According to PET-OMAD-S (machine-learned potential), Y2TiAlC [P4/mmm] (remark: doubtful: the cell and its end members may not have kept one structure) has an energy relative to the composition-weighted average of Y₃AlC and Ti₃AlC in their Pm-3m forms of 77.81 meV per atom.